First-principles data

Calculations on ordered Mg0.5Cd0.5Br2 in #12 with r2SCAN + spin-orbit coupling yield a spin splitting ΔEVB of 0.00 meV, an α (VB spin splitting) of 0.00 eV Å, a spin-splitting energy ΔE (CB) of 0.00 meV and a conduction band spin splitting parameter αc of 0.00 eV Å. Calculations on Cs2NaAu3F12 in R-3 with r2SCAN + spin-orbit coupling yield a spin splitting ΔEVB of 0.00 meV, an α (VB spin splitting) of 0.00 eV Å, a spin-splitting energy ΔE (CB) of 0.00 meV and a conduction band spin splitting parameter αc of 0.00 eV Å. With r2SCAN + spin-orbit coupling, we obtain for Tl3SBr in #12 a spin splitting ΔEVB of 0.00 meV, an α (VB spin splitting) of 0.00 eV Å, a spin-splitting energy ΔE (CB) of 0.00 meV and a conduction band spin splitting parameter αc of 0.00 eV Å. With r2SCAN + spin-orbit coupling, we obtain for Cd2Ba2O2TeSe in #156 a spin splitting ΔEVB of 0.00 meV, a spin-splitting energy ΔE (CB) of 0.00 meV and a conduction band spin splitting parameter αc of 0.18 eV Å. With r2SCAN + spin-orbit coupling, we obtain for YTlTe2 in #166 a spin splitting ΔEVB of 0.00 meV, an α (VB spin splitting) of 0.00 eV Å, a spin-splitting energy ΔE (CB) of 0.00 meV and a conduction band spin splitting parameter αc of 0.00 eV Å. With r2SCAN + spin-orbit coupling, we obtain for Rb3Cs2IO6 in #12 a spin splitting ΔEVB of 0.00 meV, an α (VB spin splitting) of 0.00 eV Å, a spin-splitting energy ΔE (CB) of 0.00 meV and a conduction band spin splitting parameter αc of 0.00 eV Å. Calculations on Na2TlAg3Cl6 in C2/m with r2SCAN + spin-orbit coupling yield a spin splitting ΔEVB of 0.00 meV, an α (VB spin splitting) of 0.00 eV Å, a spin-splitting energy ΔE (CB) of 0.00 meV and a conduction band spin splitting parameter αc of 0.00 eV Å. Calculations on C12H9FN2O in Cc with r2SCAN + spin-orbit coupling yield a spin splitting ΔEVB of 0.00 meV and a spin-splitting energy ΔE (CB) of 1 meV. Calculations on TaHSeS in #160 with r2SCAN + spin-orbit coupling yield a spin splitting ΔEVB of 130 meV and a spin-splitting energy ΔE (CB) of 150 meV. Calculations on C30H30N8O6 in P-1 with r2SCAN + spin-orbit coupling yield a spin splitting ΔEVB of 0.00 meV, an α (VB spin splitting) of 0.00 eV Å, a spin-splitting energy ΔE (CB) of 0.00 meV and a conduction band spin splitting parameter αc of 0.00 eV Å. Calculations on C11H14O2S in #4 with r2SCAN + spin-orbit coupling yield a spin splitting ΔEVB of 0.00 meV and a spin-splitting energy ΔE (CB) of 0.00 meV. Calculations on HfLi2N2 in #164 with r2SCAN + spin-orbit coupling yield a spin splitting ΔEVB of 0.00 meV, an α (VB spin splitting) of 0.00 eV Å, a spin-splitting energy ΔE (CB) of 0.00 meV and a conduction band spin splitting parameter αc of 0.00 eV Å. With r2SCAN + spin-orbit coupling, we obtain for ScSe2 in P-1 a spin splitting ΔEVB of 0.00 meV, an α (VB spin splitting) of 0.00 eV Å, a spin-splitting energy ΔE (CB) of 0.00 meV and a conduction band spin splitting parameter αc of 0.00 eV Å. Calculations on HgNa2GeO4 in #31 with r2SCAN + spin-orbit coupling yield a spin splitting ΔEVB of 67 meV, an α (VB spin splitting) of 0.35 eV Å and a spin-splitting energy ΔE (CB) of 0.00 meV. Calculations on SnLi2Cs2Cl6 in #12 with r2SCAN + spin-orbit coupling yield a spin splitting ΔEVB of 0.00 meV, an α (VB spin splitting) of 0.00 eV Å, a spin-splitting energy ΔE (CB) of 0.00 meV and a conduction band spin splitting parameter αc of 0.00 eV Å. With r2SCAN + spin-orbit coupling, we obtain for AgMg2AlS4 in I-42m a spin splitting ΔEVB of 20 meV and a spin-splitting energy ΔE (CB) of 0.00 meV. Calculations on AlBiBa2Te5 in #36 with r2SCAN + spin-orbit coupling yield a spin splitting ΔEVB of 5 meV, an α (VB spin splitting) of 0.25 eV Å and a spin-splitting energy ΔE (CB) of 3 meV. Calculations on Be2MgRb2Se4 in #12 with r2SCAN + spin-orbit coupling yield a spin splitting ΔEVB of 0.00 meV, an α (VB spin splitting) of 0.00 eV Å, a spin-splitting energy ΔE (CB) of 0.00 meV and a conduction band spin splitting parameter αc of 0.00 eV Å. Calculations on TlCs2I3 in #71 with r2SCAN + spin-orbit coupling yield a spin splitting ΔEVB of 0.00 meV, an α (VB spin splitting) of 0.00 eV Å, a spin-splitting energy ΔE (CB) of 0.00 meV and a conduction band spin splitting parameter αc of 0.00 eV Å. Calculations on C3H4BrCdN3S in #14 with r2SCAN + spin-orbit coupling yield a spin splitting ΔEVB of 0.00 meV, an α (VB spin splitting) of 0.00 eV Å, a spin-splitting energy ΔE (CB) of 0.00 meV and a conduction band spin splitting parameter αc of 0.00 eV Å. With r2SCAN + spin-orbit coupling, we obtain for corundum-type Ta2Mg4O9 a spin splitting ΔEVB of 0.00 meV, an α (VB spin splitting) of 0.00 eV Å, a spin-splitting energy ΔE (CB) of 0.00 meV and a conduction band spin splitting parameter αc of 0.00 eV Å. With r2SCAN + spin-orbit coupling, we obtain for FrRb2Ag3As2 in R-3m a spin splitting ΔEVB of 0.00 meV, an α (VB spin splitting) of 0.00 eV Å, a spin-splitting energy ΔE (CB) of 0.00 meV and a conduction band spin splitting parameter αc of 0.00 eV Å. Calculations on RbAgCdBr4 in P21/m with r2SCAN + spin-orbit coupling yield a spin splitting ΔEVB of 0.00 meV, an α (VB spin splitting) of 0.00 eV Å, a spin-splitting energy ΔE (CB) of 0.00 meV and a conduction band spin splitting parameter αc of 0.00 eV Å. With r2SCAN + spin-orbit coupling, we obtain for filled skutterudite Fe4ThP12 a spin splitting ΔEVB of 0.00 meV, an α (VB spin splitting) of 0.00 eV Å, a spin-splitting energy ΔE (CB) of 0.00 meV and a conduction band spin splitting parameter αc of 0.00 eV Å. With r2SCAN + spin-orbit coupling, we obtain for SnLa2O2Se3 in #62 a spin splitting ΔEVB of 0.00 meV, an α (VB spin splitting) of 0.00 eV Å, a spin-splitting energy ΔE (CB) of 0.00 meV and a conduction band spin splitting parameter αc of 0.00 eV Å. With r2SCAN + spin-orbit coupling, we obtain for ordered LaI0.5Br2.5 in #6 a spin splitting ΔEVB of 0.00 meV and a spin-splitting energy ΔE (CB) of 10 meV. With r2SCAN + spin-orbit coupling, we obtain for SnScLiF6 in #149 a spin splitting ΔEVB of 0.00 meV, a spin-splitting energy ΔE (CB) of 0.00 meV and a conduction band spin splitting parameter αc of 0.10 eV Å. Calculations on SnCdSCl2 in #63 with r2SCAN + spin-orbit coupling yield a spin splitting ΔEVB of 0.00 meV, an α (VB spin splitting) of 0.00 eV Å, a spin-splitting energy ΔE (CB) of 0.00 meV and a conduction band spin splitting parameter αc of 0.00 eV Å. Calculations on CsI2 in #12 with r2SCAN + spin-orbit coupling yield a spin splitting ΔEVB of 0.00 meV, an α (VB spin splitting) of 0.00 eV Å, a spin-splitting energy ΔE (CB) of 0.00 meV and a conduction band spin splitting parameter αc of 0.00 eV Å. With r2SCAN + spin-orbit coupling, we obtain for KSbP2Se6 in #4 a spin splitting ΔEVB of 35 meV, an α (VB spin splitting) of 0.30 eV Å and a spin-splitting energy ΔE (CB) of 84 meV. Calculations on ZnBiLiF6 in #163 with r2SCAN + spin-orbit coupling yield a spin splitting ΔEVB of 0.00 meV, an α (VB spin splitting) of 0.00 eV Å, a spin-splitting energy ΔE (CB) of 0.00 meV and a conduction band spin splitting parameter αc of 0.00 eV Å. With r2SCAN + spin-orbit coupling, we obtain for K2SiTe3O12 in #166 a spin splitting ΔEVB of 0.00 meV, an α (VB spin splitting) of 0.00 eV Å, a spin-splitting energy ΔE (CB) of 0.00 meV and a conduction band spin splitting parameter αc of 0.00 eV Å.